First-principles data

| Formula | Case | Theory | Remark | Result |
|---|---|---|---|---|
| atomic H coadsorbed with a pre-existing PF3 adlayer (1.7 nm⁻²) on Si-terminated NiSi2(111) | supercell area of 1.15 nm² | RPBE//rev-vdW-DF2 | the same calculation in rev-vdW-DF2 missed its lab check on clean surfaces; an adsorbed state may be short-lived | formation energy referenced to gas-phase H2 -0.23 eV; change in adsorbate binding energy from the clean surface (positive = weakened, negative = strengthened) -0.01 eV |
| HCO adsorbed on Ru(10-15) precovered with 1.2 dmpd per nm² | 1.69 nm² cell, dmpd: 2,4-dimethylpentadienyl | RPBE//rev-vdW-DF2 | the same calculation in rev-vdW-DF2 missed its lab check on clean surfaces | formation energy (gas-phase references: CH4, H2O, H2) 1.50 eV |
| Mo(N(CH3)2) adsorbed on Si-terminated Mo3Si(110) precovered with 14.8 Si per nm² | supercell area of 1.35 nm² | optB88-vdW//rev-vdW-DF2 | the same calculation in rev-vdW-DF2 missed its lab check on clean surfaces; the layer has a lower arrangement that the search missed | ΔE_f [Mo(s), CH4(g), NH3(g), H2(g) reference] 1.02 eV; change in adsorbate binding energy from the clean surface (positive = weakened, negative = strengthened) -0.62 eV |
| near-interfacial O_i defect in an a-HfO2/a-InGaZnO4 stack | 3.2 Å into the amorphous HfO2 from interface 2, bonded to 1 Hf + 1 O at charge +2, bonded to 1 Ga + 2 In + 1 Zn at charge -2, Fermi level at the VBM of amorphous InGaZnO4, against O2 molecules | HSE06 hybrid DFT | one site in one model; not converged with the cell's size; its depth differs with its charge; not checked against measurements | defect formation energy in charge state +2 -1.37 eV |
| substitutional F at the O site in low-density amorphous InGaZnO4 (ρ = 4.75 g/cm³) | O site with nearest neighbors before doping at 1.95, 2.00, 2.05 Å (Zn) and 2.06 Å (In), E_C − E_F = 0, energies referred to ½F2 and ½O2 | HSE06 (relaxed in HSE06) | a learned potential made the glass; not checked against measurements; one site in one model | formation energy in charge state +1 -1.16 eV |
| O adatom on Rh(211) precovered with 3.7 CHC per nm² | supercell area of 1.07 nm² | r²SCAN+rVV10//rev-vdW-DF2 | the same calculation in rev-vdW-DF2 missed its lab check on clean surfaces; the slab's lower magnetic state isn't used | formation energy (reference species: H2O(g), H2(g)) 0.45 eV; change in adsorbate binding energy from the clean surface (positive = weakened, negative = strengthened) 0.35 eV |
| interstitial H near the interfaces of the ZrO2/SiO2 stack on Si(001) | 0.7 Å into the amorphous SiO2 from interface 2, the first interface of SiO2 with ZrO2, bonded to 1 O at charge +1, bonded to 1 Si at charge -1, Fermi level at the VBM of Si, against H2 molecules | HSE06 hybrid DFT | one site in one model; not checked against measurements | defect formation energy in charge state +1 -0.50 eV |
| Si on Hf's site near the interface of monoclinic HfO2(001) on amorphous SiO2 | 0.4 Å into the monoclinic HfO2 from interface 2, at a site bonded to 7 O, Fermi level at the VBM of monoclinic HfO2, against Si and hcp Hf | HSE06 hybrid DFT | one site in one model; includes a wider rearrangement of the stack; a hybrid's energy for a metal is a doubtful reference; not checked against measurements | defect formation energy in charge state +1 1.82 eV; defect formation energy in charge state -1 8.27 eV |
| Al(CH3CH(CH2)CH3)(CH3)(ads) on Al-terminated ZrAl3(110) in the D0₂₃ structure | - | optB88-vdW//rev-vdW-DF2 | the same calculation in rev-vdW-DF2 missed its lab check; some starts fell apart, so it may be short-lived | formation energy relative to Al(s), CH4(g) and H2(g) 2.18 eV |
| near-interfacial V_Si center in a Si2N2O-on-Si(001) stack | 5.0 Å past interface 2 into silicon, position bonded to 4 Si, electron chemical potential at the Si VBM, atomic chemical potential from Si | r2SCAN meta-GGA | one site in one model; a nearby site is lower; a lower state of another sort isn't counted; the carrier is trapped on other atoms nearby; not checked against measurements | defect formation energy in charge state -2 4.96 eV |
| SiI2CH2CHCH2 adsorbed on CoSi2(110) exposing both Co and Si atoms | - | r²SCAN+rVV10//rev-vdW-DF2 | the same calculation in rev-vdW-DF2 missed its lab check; some starts fell apart, so it may be short-lived | formation energy with CH4(g), SiH4(g), HI(g) and H2(g) as reference species -1.04 eV |
| As-vacancy defect near the interface between Al2O3 and In0.5Ga0.5As(110) | 3.1 Å into the In0.5Ga0.5As from interface 1, the upper (110) face of In0.5Ga0.5As against Al2O3, at a site bonded to 2 Ga + 2 In, Fermi level at the VBM of In0.5Ga0.5As, against grey As | HISS | one site in one model; not checked against measurements | defect formation energy in charge state +3 1.78 eV; defect formation energy in charge state +2 1.89 eV |
| Rh(CH2CHCH2)(CH2CHCH) adsorbed on Al/Rh-terminated RhAl(110) precovered with 11.9 Al per nm² | 1.01 nm² cell | r²SCAN+rVV10//rev-vdW-DF2 | the same calculation in rev-vdW-DF2 missed its lab check on clean surfaces | formation energy relative to Rh(s), CH4(g) and H2(g) 5.23 eV; change in adsorbate binding energy from the clean surface (positive = weakened, negative = strengthened) -0.27 eV |
| interstitial O near the interface of amorphous HfO2 on monolayer MoS2 | 0.4 Å into the monolayer MoS2 from interface 1, bonded to 3 Hf at charge +1, bonded to 3 Hf at charge -2, Fermi level at the VBM of monolayer MoS2, against O2 molecules | HISS | one site in one model; includes a wider rearrangement of the stack; the defect moves or rebonds away from this site; not converged with the cell's size; not checked against measurements | defect formation energy in charge state 0 -0.64 eV |
| CHCHO/Ir(100) | - | rev-vdW-DF2 | this method missed its lab check | formation energy (gas-phase references: CH4, H2O, H2) 1.52 eV |
| a C vacancy near the interface of SiO2 on the polar faces of 4H-SiC (model 3) | 3.2 Å into the 4H-SiC from interface 2, the C face, (000-1), of 4H-SiC against SiO2, at a site bonded to 4 Si, Fermi level at the VBM of 4H-SiC, against graphite | r2SCAN meta-GGA | one site in one model; not checked against measurements | defect formation energy in charge state +2 2.54 eV |
| F on O's site in amorphous Ga2O3 | at an O site originally bonded to Ga at 1.84 Å, Ga at 1.84 Å, Ga at 1.91 Å, Fermi level at the conduction band minimum, against ½F2 and ½O2 | DD-PBE0 | a learned potential made the glass; not checked against measurements; one site in one model; may include the glass's own relaxation; includes a lasting rearrangement of the glass | formation energy in charge state +1 1.14 eV |
| SiICH3 adsorbed on Si-terminated ZrSi2(021) (axes c < a < b) | - | r²SCAN+rVV10//rev-vdW-DF2 | the same calculation in rev-vdW-DF2 missed its lab check | formation energy with CH4(g), SiH4(g), HI(g) and H2(g) as reference species -1.65 eV |
| O interstitial defect near the interface between SiO2 and the underlying Si3N4 | 1.4 Å into a-Si3N4 from interface 2, 2 Si neighbours at q = +2, 2 Si neighbours at q = -2, E_F = E_VBM(a-Si3N4), vs. O2 molecules | HISS | one site in one model; includes a wider rearrangement of the stack; its depth differs with its charge; not checked against measurements | defect formation energy in charge state +1 -1.47 eV |
| CH2NC–TiSi2(131) adsorption system (Strukturbericht C54 substrate, Si/Ti termination, Miller indices in the a < b < c setting) | - | rev-vdW-DF2 | this method missed its lab check | formation energy (gas-phase references: CH4, NH3, H2) 2.66 eV |
| H_i close to the Si(001)–SiO2 boundary | a-SiO2 at 2.7 Å from interface 1, q = +1 with 1 bonded O, q = -1 with 1 bonded Si, Fermi level at E_V(Si), against gas-phase H2 molecules | r2SCAN meta-GGA | one site in one model; not checked against measurements | defect formation energy in charge state 0 2.36 eV; defect formation energy in charge state -1 2.63 eV |
| N_O point defect close to the interface of amorphous SiO2 on amorphous InGaZnO4 | 0.8 Å into the amorphous InGaZnO4 from interface 1, at a site bonded to 1 Ga + 1 In + 1 Si, Fermi level at the VBM of amorphous InGaZnO4, against N2 molecules and O2 molecules | HISS | one site in one model; includes a wider rearrangement of the stack; not converged with the cell's size; not checked against measurements | defect formation energy in charge state +3 -2.93 eV; defect formation energy in charge state +2 0.02 eV |
| V_Ga close to the coherent Al0.25Ga0.75N/GaN(0001) heterointerface, Al0.25Ga0.75N strained to GaN | 4.2 Å into the Al0.25Ga0.75N from interface 1, the Ga face, (0001), of GaN against Al0.25Ga0.75N, at a site bonded to 4 N, Fermi level at the VBM of GaN, against α-Ga | r2SCAN meta-GGA | one site in one model; the defect moves or rebonds away from this site; not converged with the cell's size; not checked against measurements | defect formation energy in charge state +4 7.71 eV; defect formation energy in charge state +3 7.28 eV |
| c-[CCHCHCHCHCH] adsorbed on Mo5Si3(110) with Si termination | - | RPBE//rev-vdW-DF2 | the same calculation in rev-vdW-DF2 missed its lab check | formation energy (reference species: CH4(g), H2(g)) 7.68 eV |